DFT results

r2SCAN run on Li₂MoOF₅ in #8 (remark: doubtful) finished: electron effective mass = 6.46 electron masses
PBEsol run on Pb₆CdS₇ in #139 finished: electron effective mass = 0.29 electron masses